[rev-vdW-DF2//r²SCAN+rVV10] bare anatase TiO₂(101), reaction Ti(dmae)* + Hdmae(g) → Ti(dmae)2* + H* (on O) (dmae = 2-dimethylaminoethoxide) at a top Ti atom (originally bonded to 5 O), A = 1.55 nm² per surface cell (remark: not checked against measurements; crowded by its periodic images): reaction energy of the ligand's uptake = -1.15 eV
[HSE06-D3(BJ)//r²SCAN+rVV10] bare CuO(111), reaction CuCl2(PMe3)* + PMe3(g) → CuCl2(PMe3)2* at a top Cu atom (originally bonded to 3 O), 1.39 nm² cell (remark: not checked against measurements; a state is an ion pair, not a neutral adsorbed molecule; a state may be metastable; an electron also moves, which the equation doesn't show; r2SCAN+rVV10 distorts this crystal's cell): reaction energy of the ligand's uptake = -0.61 eV
[ωB97M-V//r²SCAN+rVV10] (100) crystal plane of beta-phase ZrF₄, as a surface, reaction Zr(dmae)2* + F* + Hdmae(g) → Zr(dmae)3* + HF(g) (dmae = 2-dimethylaminoethoxide) at a top Zr atom (originally bonded to 6 F), A = 1.54 nm² per surface cell (remark: not checked against measurements; a state may be metastable): reaction energy of the ligand's uptake = 0.12 eV
[rev-vdW-DF2//r²SCAN+rVV10] amorphous-state HfF₄, reaction Hf(OCH3)3* + F* + Si(CH3)3(OCH3)(g) → Hf(OCH3)4* + SiF(CH3)3(g) at a top Hf atom (originally bonded to 6 F), A = 1.39 nm² per surface cell (remark: not checked against measurements; a state may be metastable; one site of one small amorphous model): reaction energy of the ligand's uptake = 0.00 eV
[HSE06-D3(BJ)//r²SCAN+rVV10] (001) SnF₄, reaction Sn* + DME(g) → Sn(DME)* (DME = 1,2-dimethoxyethane) at a top Sn atom (originally bonded to 6 F), A = 1.65 nm² per surface cell (remark: not checked against measurements): reaction energy of the ligand's uptake = -0.97 eV
[HSE06-D3(BJ)//r²SCAN+rVV10] bare bixbyite In2O3(111), reaction InCl3* + PMe3(g) → InCl3(PMe3)* at a top In atom (originally bonded to 5 O), 1.78 nm² cell (remark: not checked against measurements; a state may be metastable; the last uptake includes an O atom's return to its site): reaction energy of the ligand's uptake = -1.35 eV
[rev-vdW-DF2//r²SCAN+rVV10] (111) crystal plane of beta-phase PbF₂, as a surface, reaction Pb* + F* + Ga(NMe2)3(g) → Pb(NMe2)* + GaF(NMe2)2(g) at a top Pb atom (originally bonded to 7 F), A = 1.35 nm² per surface cell (remark: not checked against measurements; may include a rearrangement of the surface): reaction energy of the ligand's uptake = 1.03 eV
[ωB97M-V//r²SCAN+rVV10] (111) BaF₂, reaction Ba* + F* + SiCl4(g) → BaCl* + SiFCl3(g) at a top Ba atom (originally bonded to 7 F), A = 1.48 nm² per surface cell (remark: not checked against measurements): reaction energy of the ligand's uptake = -0.85 eV
[r²SCAN+rVV10] amorphous-state ZrF₄, reaction ZrI* + F* + HI(g) → ZrI2* + HF(g) at a top Zr atom (originally bonded to 6 F), A = 1.39 nm² per surface cell (remark: not checked against measurements; one site of one small amorphous model): reaction energy of the ligand's uptake = 0.75 eV
[ωB97M-V//r²SCAN+rVV10] α-AlF3(01-12) at its sixfold site, reaction Al(NMe3)* + NMe3(g) → Al(NMe3)2* at a top Al atom (originally bonded to 6 F), 1.92 nm² cell (remark: not checked against measurements; a state may be metastable): reaction energy of the ligand's uptake = 0.25 eV
[ωB97M-V//r²SCAN+rVV10] (111) CaF₂, reaction CaBr* + F* + HBr(g) → CaBr2* + HF(g) at a top Ca atom (originally bonded to 7 F), A = 1.52 nm² per surface cell (remark: not checked against measurements; a state may be metastable): reaction energy of the ligand's uptake = -0.15 eV
[ωB97M-V//r²SCAN+rVV10] bare rutile SnO2(110), reaction Sn(tfac)3* + Htfac(g) → Sn(tfac)4* + H* (on O) (tfac = trifluoroacetylacetonate) at a top Sn atom (originally bonded to 5 O), 1.29 nm² cell (remark: not checked against measurements; a state may be metastable; crowded by its periodic images; sensitive to the slab's thickness): reaction energy of the ligand's uptake = -1.04 eV
[ωB97M-V//r²SCAN+rVV10] ScF₃(100) (5-fold-coordinated site), reaction Sc(CH3CN)* + CH3CN(g) → Sc(CH3CN)2* at a top Sc atom (originally bonded to 5 F), A = 1.62 nm² per surface cell (remark: not checked against measurements; a state may be metastable; includes a rearrangement of the surface): reaction energy of the ligand's uptake = -0.47 eV
[r²SCAN+rVV10] (101̄0) LaCl₃, reaction La* + PF3(g) → La(PF3)* at a top La atom (originally bonded to 8 Cl), A = 1.96 nm² per surface cell (remark: not checked against measurements): reaction energy of the ligand's uptake = -0.55 eV
[RPBE//r²SCAN+rVV10] (100) facet of δ-ZnCl₂, reaction Zn(OH)* + Cl* + H2O(g) → Zn(OH)2* + HCl(g) at a top Zn atom (originally bonded to 4 Cl), A = 1.82 nm² per surface cell (remark: not checked against measurements; a state may be metastable): reaction energy of the ligand's uptake = 0.38 eV
[RPBE//r²SCAN+rVV10] (111) surface of nickel with one adatom, reaction Ni* + Htfac(g) → Ni(tfac)* + 0.5 H2(g) (tfac = trifluoroacetylacetonate) at the added Ni atom (originally bonded to 3 Ni), A = 1.30 nm² per surface cell (remark: not checked against measurements): reaction energy of the ligand's uptake = 0.43 eV